First-principles data

reaction Cu(hfac)(cod)* → Cu(cod)* + hfac* on Al-terminated θ-CuAl2(001) precovered with 21.9 Cu per nm², 1.83 nm² cell, cod: 1,5-cyclooctadiene, hfac: hexafluoroacetylacetonate
functional: optB88-vdW//rev-vdW-DF2
remark: the same calculation in rev-vdW-DF2 missed its lab check on clean surfaces' barriers; the saddle has no imaginary mode on a rigid slab; the surface itself rearranges; counts from the reactant's rearranged layer; the layer is metastable; an earlier saddle may be higher
energy of the transition state relative to the gas-phase reactant: -2.19 eV

SiO2 on Si0.75Ge0.25(110) strained to Si, added Cl atom (bonded to 1 Si at 2.00 Å; 4.9 Å into the amorphous SiO2 from the interface) at a Si dangling bond (backed by three O) with added Cl (charge 0; 4.6 Å into the amorphous SiO2 from the interface) in a stack
functional: PBEsol ΔSCF on HSE06 geometries
remark: atoms' shifts narrowly missed their lab check; one small model of the interface
core-level Cl 2p3/2 binding energy (from the valence band maximum of Si0.75Ge0.25, calibrated to one measured line): 199.82 eV

amorphous In-Ga-O with In:Ga = 1:1, O atom (bonded to 1 In and 2 Ga at 1.78 to 2.14 Å), defect-free, quenched sample 8
functional: LAK on r2SCAN geometries
remark: such values missed their lab check; a learned potential made the glass
quadrupole coupling C_Q of ¹⁷O: 5.59 MHz

a-In–Ga–Zn–O with cation ratio In:Ga:Zn = 1:3:6, H atom (neighbours Zn at 1.69 Å (which has 4 O), Ga at 1.74 Å (4 O); nearest O at 2.45 and 2.46 Å) at interstitial H (charge -1; as H on metal; nearest metals Zn at 1.7 Å, Ga at 1.7 Å, Zn at 2.5 Å, Zn at 2.9 Å and Zn at 3.1 Å)
functional: LAK on r2SCAN geometries
remark: such values missed their lab check, which had only other elements; a learned potential made the glass; usually not the lowest form at this charge; the sign means little, as η is near 1
quadrupole coupling C_Q of ²H: -0.045 MHz
field-gradient asymmetry η: 0.94

AlN, layered hexagonal, buckling suppressed by constraint, Y dopant on 8.33% of cation sites, clamped to the wurtzite phase's (0001) plane at +2% biaxial strain, one quasi-random Al44Y4N48 cell
functional: HSE06 on r2SCAN+rVV10 geometries
remark: not checked against measurements
highest filled level relative to the wurtzite film's (aligned at the anions): 1.21 eV
lowest empty level relative to the wurtzite film's (aligned at the anions): 0.27 eV

H elimination from adsorbed Si₃H₈ to adsorbed SiH₃SiH₂SiH₂ on Si-terminated IrSi(011) (lattice axes b < a < c) carrying 5.1 F/nm², 1.57 nm² cell
functional: r2SCAN+rVV10//rev-vdW-DF2
remark: the same calculation in rev-vdW-DF2 missed its lab check on clean surfaces' barriers
reverse activation barrier from the separately adsorbed products: 1.93 eV

bare (111)-oriented aluminum surface, ordered monolayer of the alkyne C20H38 (R-C≡CH → RCC* + ½ H2, R = octadecyl), 4.84 molecules per nm², 1 per cell
functional: r2SCAN+rVV10 on rev-vdW-DF2 geometries
remark: this kind of calculation missed its lab check; such changes were mostly too negative; a thicker slab binds a little more weakly
change in work function on coating: -1.58 eV

adsorbed MoCl₄ on Mo(321) with preadsorbed Si at 5.4 atoms/nm², 1.11 nm² cell
functional: rev-vdW-DF2
remark: this method missed its lab check on clean surfaces; it may split as it lands
adsorption energy (negative if bound): -3.82 eV

3C-gallium phosphide, Ti replacing Ga (Ti_Ga), charge 0, spin 1/2, about D2 symmetry
functional: DD-PBE0 on HSE06 geometries
net spin on all the Ga atoms: 0.08 electrons
net spin on all the P atoms: 0.03 electrons
net spin on all the Ti atoms: 0.89 electrons

interstitial H near the interface of pseudomorphic Si on Si0.75Ge0.25(001), 6.8 Å into the Si from interface 1, bonded to 2 Si at charge +1, bonded to 1 Si at charge -1
functional: HSE06
remark: one site in one model; a metastable level; its depth differs with its charge; this method missed its lab check; includes rebonding
vertical level above valence band of Si0.75Ge0.25 (charge 0 to +1): 0.65 eV
relaxation energy after the vertical transition (charge 0 to +1): 0.05 eV
mass-weighted displacement ΔQ between the charge states (+1/0): 5.3 amu^½ Å

α-cristobalite SiO2(101) with 2.4 OSiMe3 and 2.4 OH per nm², surface O atom (bonded to H and Si, and to In of the adsorbate; 3.4 Å below the adsorbate-free surface's top heavy atom) beside intact adsorbed InCl3, coverage 0.61 per nm²
functional: r2SCAN ΔSCF on r2SCAN+rVV10 geometries
remark: its lab check passed, but had no case like this; one of several forms of this termination
core-level O 1s binding energy (from the vacuum level of the adsorbate-free surface, calibrated to one measured line): 539.03 eV
core-level O 1s binding-energy shift (relative to the substrate's own line): 1.76 eV
initial-state part of the O 1s shift (relative to the substrate's own line): 1.77 eV
final-state (screening) part of the O 1s shift (relative to the substrate's own line): -0.01 eV

pentatitanium trisilicide (Ti₅Si₃) (P6₃/mcm, No. 193), solute V atoms, rich limits set by the pure elements or spontaneous vacancies, ignoring other compounds
functional: optB86b-vdW on r2SCAN geometries
remark: not checked against measurements
equilibrium activation energy of diffusion as an interstitial, from its most stable site (Ti-rich): 2.54 eV
equilibrium activation energy of diffusion as an interstitial, from its most stable site (Si-rich): 3.78 eV

reaction Si₃H₈* → SiH₃SiH₂* + SiH₃* on Co/Si-terminated CoSi(100) precovered with 1.9 (Cp) per nm², 1.56 nm² cell
functional: harmonic transition-state theory on rev-vdW-DF2
remark: this method missed its lab check on clean surfaces' barriers
log10 of the backward rate constant in s⁻¹ (300 °C, per site at unit coverages): 2.6
log10 of the reaction probability per collision from the gas (300 °C, if the layer doesn't block it): 0.0

diamond cubic silicon (Fd-3m, No. 227), Bi-Pt pair (Bi_Si–Pt_Si), net spin 0 μB at charge +1 and 1 μB at charge 0
functional: r²SCAN
remark: the spin is unsure; this method missed its lab check
transition level above valence band (+1/0): 0.33 eV
transition level below conduction band (+1/0): 0.45 eV

Pt on S's site in free-standing monolayer 1T-SnS2
functional: rev-vdW-DF2
remark: a lower bound, as the guest's own compounds aren't counted; not checked against measurements
formation energy when neutral (Sn-rich, with Pt from fcc Pt): 1.12 eV
formation energy when neutral (S-rich, with Pt from fcc Pt): 1.68 eV

4H-silicon carbide, Pd replacing Si (Pd_Si), 4H polytype, charge -2, spin 1, on the hexagonal site of Si, about C3v symmetry, nucleus: Si with 4 C at 1.81 to 1.91 Å, 3.1 Å from the atom with the most spin, mean of 3 alike
functional: HSE06
remark: the ground state is unsure
net spin on the atom (in its Voronoi cell): 0.004 electrons
net s spin on the atom (in its PAW sphere): -0.001 electrons
net p spin on the atom (in its PAW sphere): -0.002 electrons
net d spin on the atom (in its PAW sphere): 0.004 electrons

surface reaction IrF₆(ads) → IrF₅(ads) + F(ads) on Al/Ir-terminated IrAl(110) initially covered with 7.8 H adatoms per nm², 1.02 nm² cell
functional: harmonic transition-state theory on r2SCAN+rVV10//rev-vdW-DF2
remark: the same calculation in rev-vdW-DF2 missed its lab check on clean surfaces' barriers; the layer rearranges into a higher form than its reference, and a lower one may exist; may be too fast, as any rise to the separated fragments isn't counted
log10 of the reaction probability per collision from the gas (300 °C, if the layer doesn't block it): 0.0

ligand-exchange pathway from TaHBr₄ + SiH₄ to TaH₂Br₃ + SiH₃Br in the gas phase
functional: PW6B95-D3(BJ)//ωB97X-D3(BJ)
remark: not checked against measurements
activation enthalpy at 298 K (from separated reactants, singlet path): 75.9 kJ/mol

N on O's site near the interface of amorphous SiO2 on amorphous InGaZnO4 (model 2), 3.5 Å into the amorphous InGaZnO4 from interface 2
functional: HSE06
remark: one site in one model; shallow levels aren't counted; includes a wider rearrangement of the stack; a more oxidized form may be more stable; a charge that is stable in HSE06 wasn't tried in r2SCAN; its depth differs with its charge
stable charge with the Fermi level at the VBM of amorphous InGaZnO4: 5 e
stable charge with the Fermi level at the CBM of amorphous InGaZnO4: -1 e

a-In–Ga–Zn–O with cation ratio In:Ga:Zn = 3:2:1, In atom (bonded to 5 O; to 6 O without the defect; 2.45 Å from the defect) at an O vacancy (charge +2; the missing O was bonded to 4 In; nearest metals In at 2.2 Å, In at 2.4 Å, In at 2.5 Å, In at 2.5 Å and In at 3.0 Å)
functional: HSE06 on r2SCAN geometries
remark: such values missed their lab check, which had only other elements; a learned potential made the glass
quadrupole coupling C_Q of ¹¹⁵In: -276 MHz

monoclinic HfO2 (P21/c), interstitial H next to interstitial O, net spin 1 μB at charge +2 and 0 μB at charge +1, in a metastable form at charge +1
functional: HSE06
remark: the pair isn't bound at some charges; one charge is only metastable
mass-weighted displacement ΔQ between the charge states (+2/+1): 6.28 amu^½ Å
largest displacement of an atom between the charge states (+2/+1): 0.85 Å

amorphous In-Ga-O with In:Ga = 1:2, Ga atom (bonded to 6 O; 3.65 Å from the defect) at interstitial H (charge -1; as a hydroxyl; nearest metals Ga at 2.4 Å, Ga at 2.6 Å, In at 2.6 Å, Ga at 2.7 Å and In at 3.0 Å)
functional: r²SCAN
remark: such values missed their lab check; a learned potential made the glass; metals trap two of the electrons, and in HSE06 such forms are almost never as stable as charge +1; the sign means little, as η is near 1
quadrupole coupling C_Q of ⁷¹Ga: 8.1 MHz
field-gradient asymmetry η: 0.91

reaction in water of the H₂PO₄⁻ anion with the silicon nitride model compound Si(NH₂)F₂-NHSiH₃ to break the Si–N bond, 3 further explicit waters, etchant at 1 mol/L, associative path
functional: LC-ωPBE-D3(BJ)/SMD//B3LYP-D4
remark: this method missed its lab check; the change with temperature is unreliable; probably overstates the barrier, as another protonated group would leave first; ωB97M-V's Si-N barriers are far below those from measured etch rates
log10 of the Eyring rate per bond in s⁻¹ (80 °C, 1 mol/L of etchant): 6.9
log10 of the Eyring rate per bond in s⁻¹ (160 °C, 1 mol/L of etchant): 6.4

bixbyite indium oxide, interstitial F (Fᵢ), charge -1, C3 symmetry, atom: the defect's F, with 4 In and 6 O as neighbours
functional: r²SCAN
single-atom (Einstein) wavenumber (stiffest axis, with all other atoms held): 409 cm-1
single-atom (Einstein) wavenumber (middle axis, with all other atoms held): 408 cm-1
single-atom (Einstein) wavenumber (softest axis, with all other atoms held): 268 cm-1

Cu substituting for In near the a-HfO₂/a-In₂O₃ interface, 3.2 Å into the amorphous In2O3 from interface 1
functional: r²SCAN
remark: one site in one model; one charge is only metastable; the glass itself may hold the carrier; includes a wider rearrangement of the stack
transition level above valence band of amorphous In2O3 (0/-1): 1.25 eV

heavily doped AlAs (F-43m) with 3.12% substitution of As by C ([C] = 6.8×10²⁰ cm⁻³), periodic array of neutral dopants, at the undoped r2SCAN lattice, no spin-orbit coupling
functional: HSE06 on r2SCAN geometries
remark: not checked against measurements
Fermi level below the valence band edge (undoped host with as many holes in jellium): 0.153 eV

wurtzite GaN (P63mc), Mn on Ga's site next to interstitial Li, charge 0, spin 5/2, about Cs symmetry, nucleus: Ga with 4 N at 1.90 to 2.02 Å and 1 Li at 2.33 Å, 3.42 Å from the atom with the most spin, mean of 2 alike
functional: r2SCAN on HSE06 geometries
quadrupole coupling eQVzz/h of ⁶⁹Ga: 24.1 MHz
net spin on the atom (in its Voronoi cell): 0.010 electrons

amorphous In-Ga oxide (In:Ga = 3:1), O atom (neighbours Ga at 1.79 Å (which has 4 O), In at 2.09 Å (6 O), In at 2.17 Å (5 O); 2.4 Å from the defect) at interstitial H (charge -1; as H on metal; nearest metals In at 1.7 Å, In at 2.1 Å, In at 2.9 Å, Ga at 3.0 Å and In at 3.6 Å)
functional: LAK ΔSCF on r2SCAN geometries
remark: not checked against measurements; a learned potential made the glass; usually not the lowest form at this charge; includes a lasting rearrangement of the glass; without the cell's charged background, about 0.2 eV higher per unit of positive charge
core-level O 1s binding-energy shift (relative to its element's mean in the defect-free film): 0.16 eV

Co (Fm-3m), free-standing 0.83 nm diameter [111] nanowire, 31 atoms per repeat, 300 K, current along the wire
functional: RPBE on rescaled PBEsol geometries
remark: not checked against measurements; a lower magnetic state may have been missed
ballistic conductance: 4.07 G₀
ballistic conductance per cross-sectional area: 0.559 ×10¹⁵ S/m²
ratio to the bulk's ballistic conductance per area: 0.359
ratio to the bulk's conductivity (at the same constant relaxation time): 0.285
share of the ballistic conductance in the majority spin channel: 45 %

an As vacancy near the interface of pseudomorphic In0.5Al0.5As on In0.5Ga0.5As(001), 3.7 Å into the In0.5Ga0.5As from interface 1, at a site bonded to 2 Ga + 2 In
functional: HSE06
remark: one site in one model; one charge is only metastable; the defect moves or rebonds away from this site; not converged with the cell's size; this method missed its lab check
vertical level above valence band of In0.5Ga0.5As (charge -2 to -3): 1.23 eV
relaxation energy after the vertical transition (charge -2 to -3): 0.24 eV
vertical level above valence band of In0.5Ga0.5As (charge -3 to -2): 0.77 eV
relaxation energy after the vertical transition (charge -3 to -2): 0.22 eV
mass-weighted displacement ΔQ between the charge states (-2/-3): 5.6 amu^½ Å

lithium and indium co-doped ZnO, hexagonal BN-like polymorph with planarity enforced, 16.7% and 16.7% of cation sites respectively, stress-free, one quasi-random Zn32Li8In8O48 cell
functional: PBEsol
remark: not checked against measurements
lattice constant a: 3.471 Å
lattice constant c: 4.484 Å

α-quartz germanium dioxide, Al-Si pair (Al_Ge–Si_Ge), charge -1, atom: Si with 4 O at 1.59 to 1.65 Å, part of the defect
functional: HSE06 ΔSCF on r2SCAN geometries
remark: such values missed their lab check; the frozen core may make Si's shifts 10 to 20% too large
core-level Si 2p binding-energy shift (relative to Si on Ge's site at charge 0): -1.01 eV